{"formula": "reaction MoO2Br2(g) + H2O(g) → Mo(s) + 3/2 O2(g) + 2 HBr(g)", "xc": "ωB97M(2) with measured sublimation enthalpies", "remark": "the same calculation in ωB97M-V missed its lab check", "reaction enthalpy at 298 K [eV]": 7.38}
{"formula": "reaction Ru(PF3)5(g) + 5/2 O2(g) → Ru(s) + 5 POF3(g)", "xc": "CCSD(T) with measured sublimation enthalpies", "reaction enthalpy at 298 K [eV]": -13.20}
{"formula": "reaction Rh(acac)(CO)2(g) + 3/4 chd(g) → Rh(s) + 5/4 C6H6(g) + 4 CO(g) + 11/4 H2(g)", "case": "acac: acetylacetonate, chd: 1,3-cyclohexadiene", "xc": "ωB97M-V with measured sublimation enthalpies", "remark": "this method missed its lab check", "reaction enthalpy at 298 K [eV]": 2.09}